Calculated properties

We ran r²SCAN+D3(BJ) on a (0 1 0)-oriented surface of scandium gallium nitride (Sc3Ga2N5) (Immm) (8.9 Å film) and found that its IP is 4.2 eV.
We ran DFT-r2SCAN on the (010) surface of Mn2TiSe4 (Cm) (7.0 Å film) and found that its IP is 5.3 eV.
We ran DFT-r2SCAN on a nanosheet of HfSSe (C2/m) (5 layers) and found that its IP is 6.1 eV.
We ran DFT-HSE06 on a (1 0 0)-oriented surface of strontium lanthanum gallate (I4mm) (7.7 Å film) and found that its IP is 5.5 eV.